DFT results

According to r²SCAN on r²SCAN+rVV10 geometries, a Ti atom (in C6H18N3Ti; bonded to 3 N, and to Ge of the surface) of the adsorbed product of the step Ge-H* + Ti(NMe2)4 → Ge-Ti(NMe2)3* + HNMe2 on Ge(100)-(2×1):H with H–Ge–Ge–H dimers (θ = 0.78 nm⁻²) (remark: the product may have lower forms; less sure, as electrons probably drifted into a level that the hole pulls down) has a Bader charge on Ti in the core-hole state, including the charge of the hole of 1.54 e and a screening electrons gained by the adsorbate with the core hole (Bader count, which overstates charge transfer) of 0.49.
At the r2SCAN level, an O atom (bonded to 3 Ga; 3.51 Å from the defect) at interstitial H (charge -1; as H on metal; nearest metals Ga at 1.5 Å, Ga at 2.5 Å, Ga at 3.0 Å, Ga at 3.1 Å and Ga at 3.3 Å) in non-crystalline In-Ga oxide of metal composition In:Ga = 1:2 (remark: not checked against measurements; a learned potential made the glass; usually not the lowest form at this charge; without the cell's charged background, about 0.2 eV higher per unit of positive charge; with the core hole its sign may differ) shows an initial-state O 1s core-level shift (CLS) from the mean O binding energy in the defect-free film of 0.86 eV and a ΔE<sub>B</sub>(O 1s, initial state) with respect to the same site in the defect-free cell of 0.10 eV.